{"formula": "HfO₄Si", "sg": "I4₁/amd, no. 141", "case": "(P_Si + Y_Hf) complex, charge -1, spin 1/2, about C1 symmetry, nucleus: Si with 4 O at 1.62 to 1.63 Å, 5.47 Å from the atom with the most spin", "xc": "DFT-HSE06", "remark": "this charge is never the stable one; the isotropic part lacks core polarization", "²⁹Si principal hyperfine coupling constant (smallest in magnitude) [MHz]": -1.60, "intermediate-magnitude principal value of the ²⁹Si hyperfine tensor [MHz]": -1.70, "²⁹Si HF tensor principal value Aii (largest in magnitude) [MHz]": -2.33}